DFT results

* a Si dangling bond (backed by two C and one N) with added O near the interface of nitrided SiO2 on 4H-SiC(11-20), 0.7 Å into the 4H-SiC from interface 2: HISS (remark: one site in one model; one charge is only metastable; a lower structure may be missing; the passivant also bonds to other atoms; the same calculation in HSE06 missed its lab check) position of the +1/0 charge transition level relative to the valence-band maximum of 4H-SiC -0.51 eV